DFT results

Formula & Space group & Functional & Result \\
\hline
rhombohedral YNi$_{9}$Zn$_{2}$ & R-3m & DFT (r2SCAN) & yttrium 4d occupation number per atom 2.4; mean energy of the filled yttrium 4d states measured from the Fermi level -2.97 eV; nickel 3d occupation number per atom 8.9; mean energy of the filled nickel 3d states measured from the Fermi level -2.02 eV; zinc 3d occupation number per atom 10; mean energy of the filled zinc 3d states measured from the Fermi level -7.25 eV \\
Y5RuPd4 & P4/mmm & DFT (r2SCAN) & yttrium 4d occupation number per atom 2.0; mean energy of the filled yttrium 4d states measured from the Fermi level -2.37 eV; ruthenium 4d occupation number per atom 7.5; mean energy of the filled ruthenium 4d states measured from the Fermi level -1.78 eV; palladium 4d occupation number per atom 9.3; mean energy of the filled palladium 4d states measured from the Fermi level -3.43 eV \\